C24H28I2N4Pd (P-1); r2SCAN+rVV10; mean Bader basin volume (N) 11.0 Å³; mean Bader basin volume (H) 7.0 Å³; mean Bader basin volume (Pd) 18.7 Å³; mean Bader basin volume (C) 10.2 Å³; mean Bader basin volume (I) 51.5 Å³
FeAg2GeS4 (I-42m, no. 121); r2SCAN; mean Bader basin volume (Ag) 21.7 Å³; mean Bader basin volume (Fe) 13.5 Å³; mean Bader basin volume (Ge) 13.5 Å³; mean Bader basin volume (S) 25.2 Å³